{"compound": "exchange reaction NbHF₄(g) + SiH₄(g) → NbH₂F₃(g) + SiH₃F(g)", "method": "ωB97X-D3(BJ)", "Nb-H bond length in the first product (bond formed by the reaction) [Å]": 1.73, "Mayer bond order (MBO) of the newly formed Nb–H bond in the first product": 0.98, "q_Hirshfeld(Nb) in product 1 [e]": 0.95, "Si-F distance (new bond, second product) [Å]": 1.61, "Mayer bond order of the new Si-F bond in the second product": 1.06, "Hirshfeld charge on Si in the second product [e]": 0.43}
{"compound": "CH₃ precursor or reactant on an unpassivated monoclinic HfO₂(1̄11) surface", "system": "molecularly adsorbed at 0.76 per nm²", "method": "r2SCAN+rVV10", "Q_Bader(adsorbate), net [e]": 0.03, "adsorption-induced vacuum level shift [eV]": -0.24, "absolute Hirshfeld spin moment of the adsorbate [Bohr magnetons]": 0.81}
{"compound": "isolated Au adatom on Cu(111) under 3% biaxial tensile strain", "method": "PBEsol", "remark": "not checked against measurements", "ΔE_hop, easy direction [eV]": 0.075}
{"compound": "β-Ga₂O₃", "system": "complex formed by a substitutional Fe impurity at the Ga site and a substitutional Be impurity at the Ga site, most stable configuration of each charge state", "method": "r2SCAN", "remark": "the supercell may bias an open shell's anisotropy; not checked against measurements", "lowest eigenvalue of the elastic dipole tensor in charge state 0 (positive for lattice expansion) [eV]": -12.7, "median of the three elastic dipole tensor eigenvalues for the defect with charge 0 (positive when the crystal tends to expand) [eV]": -7.2, "P1 in the 0 charge state (elastic dipole principal values ordered P1 ≥ P2 ≥ P3, positive for dilatation of the crystal) [eV]": -1.7}
{"compound": "one He atom on free-standing graphene with a 16-atom hole (four rings, fused as in pyrene) whose 10 rim atoms each carry one F", "system": "physisorbed", "method": "r2SCAN+rVV10", "remark": "the spin state depends on the k-mesh", "net spin moment [Bohr magnetons]": 0.12}
{"compound": "wurtzite AlN", "system": "complex formed by a substitutional Si impurity at the Al site and a substitutional C impurity at the N site, charge +1, spin 1/2, about Cs symmetry, nucleus: Si with 3 N at 1.78 Å and 1 C at 1.82 Å, part of the defect, 1.82 Å from the atom with the most spin", "method": "r2SCAN on HSE06 geometries", "remark": "the isotropic part lacks core polarization", "Fermi-contact hyperfine coupling a for silicon-29 [MHz]": 28.0, "²⁹Si anisotropic HFCC A_aniso (A∥ = A_iso + 2A_aniso) [MHz]": -0.37}
{"compound": "W₂N", "space_group": "I4₁/amd", "system": "freestanding 1.13 nm (101) film, 18 atomic planes, top and bottom surfaces W-terminated, each truncated 0.94 Å outside the adjacent N/W plane, at 300 K with current in the [010] direction", "method": "PBEsol on rescaled r2SCAN geometries", "remark": "not checked against measurements; functionals differ widely on its moments", "ballistic conductance per unit width [G₀/nm]": 7.09, "area-normalized ballistic conductance [×10¹⁵ S/m²]": 0.488, "area-normalized ballistic conductance relative to bulk": 0.532, "(σ/τ)/(σ/τ)_bulk at equal constant τ": 0.274}
{"compound": "Co(tmeda)Cl2 adsorbed on Si-terminated CoSi2(111) precovered with 6.1 I per nm²", "system": "1.49 nm² cell, tmeda: tetramethylethylenediamine", "method": "rev-vdW-DF2", "remark": "an adsorbed state may be short-lived", "adsorbate net charge from Bader charge analysis [e]": 0.06, "work function shift upon adsorption [eV]": -0.91, "highest unscaled harmonic adsorbate frequency ω_max [cm-1]": 3066}